r²SCAN+D3(BJ) predicts that Kr (P63/mmc) (at 2 GPa) has a harmonic mean of the directional hole effective masses of 1.469 m_e.